compound, system, functional, average Born effective charge of N perpendicular to the c axis [e], "average Born effective charge of N, ∥ c [e]", average Born effective charge of C perpendicular to the c axis [e], "average Born effective charge of C, ∥ c [e]"
hexagonal wurtzite Al0.67Sc0.33N with a cation-site Hf fraction of 8.33% and an anion-site C fraction of 8.33%, "stress-free, one quasi-random Al28Sc16Hf4C4N44 cell", r2SCAN+rVV10, -2.87, -3.03, -2.70, -3.83